Calculated properties

K3Sr2NpSe6 in C2/m, 237Np Mössbauer spectrum by r2SCAN+rVV10 → isomer shift against NpAl2 (Np) -12 mm/s